First-principles data

crystal; space group; case; functional; remark; result; measured
Ga2InAs3; C222, orthorhombic; -; PET-MAD-S 1.6+D3(BJ) (machine-learned potential); -; "isotropic average of the lattice thermal conductivity tensor at 300 K 17.07 W/mK; direction-averaged lattice contribution to the thermal conductivity at 300 K with every element isotopically pure 17.17 W/mK"; -
MgO; P42/mnm, tetragonal; -; r2SCAN; -; "isotropic average of the lattice thermal conductivity tensor at 300 K 81.74 W/mK; 300 K lattice thermal conductivity (LTC) transverse to the c axis 73.36 W/mK; phonon thermal conductivity along the c-axis at 300 K 98.48 W/mK; direction-averaged lattice contribution to the thermal conductivity at 300 K with every element isotopically pure 89.17 W/mK"; MgO (Fm-3m): thermal conductivity 36 W/(m K) (filler material), thermal conductivity 37.7 W/(m K) (298 K), thermal conductivity 40 W/(m K) (ceramic, 293 K, dense)
Pb2GeSi7; R3m; -; r2SCAN; "doubtful: two programs disagree under PBEsol; metallic, and in good metals electrons carry most of the heat; the lattice part leaves out scattering by electrons, so may be too high"; "isotropic average of the lattice thermal conductivity tensor at 300 K 27.40 W/mK; 300 K lattice thermal conductivity (LTC) transverse to the c axis 35.43 W/mK; direction-averaged lattice contribution to the thermal conductivity at 300 K with every element isotopically pure 29.70 W/mK"; -
GaAl4As4Bi; I-4m2, tetragonal; -; r2SCAN; -; "isotropic average of the lattice thermal conductivity tensor at 300 K 22.26 W/mK; 300 K lattice thermal conductivity (LTC) transverse to the c axis 27.98 W/mK; direction-averaged lattice contribution to the thermal conductivity at 300 K with every element isotopically pure 22.43 W/mK"; -
Zn4STe3; R3m, rhombohedral; -; PET-OMat-S (machine-learned potential); -; "isotropic average of the lattice thermal conductivity tensor at 300 K 4.690 W/mK; 300 K lattice thermal conductivity (LTC) transverse to the c axis 4.727 W/mK; phonon thermal conductivity along the c-axis at 300 K 4.615 W/mK; direction-averaged lattice contribution to the thermal conductivity at 300 K with every element isotopically pure 4.775 W/mK"; -
ZnMg5O6; P-3m1, trigonal; at 10 GPa; r2SCAN; -; "isotropic average of the lattice thermal conductivity tensor at 300 K 25.30 W/mK; 300 K lattice thermal conductivity (LTC) transverse to the c axis 30.47 W/mK; phonon thermal conductivity along the c-axis at 300 K 14.96 W/mK; direction-averaged lattice contribution to the thermal conductivity at 300 K with every element isotopically pure 27.67 W/mK"; -
AlGa3N4; Pm-3m; -; PET-OMAD-S (machine-learned potential); -; "isotropic average of the lattice thermal conductivity tensor at 300 K 14.09 W/mK; direction-averaged lattice contribution to the thermal conductivity at 300 K with every element isotopically pure 14.14 W/mK"; -
Ca2SSe; R-3m, rhombohedral; (0001) biaxial strain, ε = -0.75%; PET-OMAD-S (machine-learned potential); -; "isotropic average of the lattice thermal conductivity tensor at 300 K 9.751 W/mK; 300 K lattice thermal conductivity (LTC) transverse to the c axis 9.501 W/mK; phonon thermal conductivity along the c-axis at 300 K 10.25 W/mK; direction-averaged lattice contribution to the thermal conductivity at 300 K with every element isotopically pure 10.26 W/mK"; -